* interface of InAs with Al₀.₆₈₇₅Ga₀.₃₁₂₅P₀.₁₈₇₅Sb₀.₈₁₂₅, strained to InAs (001): HSE06+SOC conduction band discontinuity ΔEc (positive if higher in the second layer) 1.182 eV, valence band discontinuity ΔEv (positive if higher in the first layer) -0.244 eV, calculated Eg(first layer) 0.300 eV, calculated Eg(second layer) 1.238 eV
* interface of CdSSe (Se fraction 0.75) with ZnSTe (Te fraction 0.8125), strained to Cd₀.₅Mg₀.₅Se (110): HSE06+SOC conduction band discontinuity ΔEc (positive if higher in the second layer) 1.010 eV, valence band discontinuity ΔEv (positive if higher in the first layer) -0.773 eV, calculated Eg(first layer) 1.515 eV, calculated Eg(second layer) 1.752 eV
* interface of β-Ga₂O₃ with β-Al₀.₅In₀.₂₅Ga₁.₂₅O₃, strained to β-Al₀.₂₅Ga₁.₇₅O₃ (001): a dielectric-dependent hybrid+SOC conduction band discontinuity ΔEc (positive if higher in the second layer) 0.168 eV, calculated Eg(first layer) 5.102 eV, calculated Eg(second layer) 5.204 eV
* interface of HgMgTe (Hg fraction 0.6875) with CdTe, strained to CdTe (001): HSE06+SOC conduction band discontinuity ΔEc (positive if higher in the second layer) 0.574 eV, valence band discontinuity ΔEv (positive if higher in the first layer) 0.168 eV, calculated Eg(first layer) 0.524 eV, calculated Eg(second layer) 1.266 eV